Computed values

r2SCAN+rVV10 gives the reaction HfCl4 → HfCl3* + Cl* (dissociative adsorption) on bare monoclinic HfO2(-111) (1.31 nm² cell) a Hf-O bond length of the newly formed bond in the product of 1.95 Å and a Cl-Hf bond length of the newly formed bond in the product of 2.42 Å.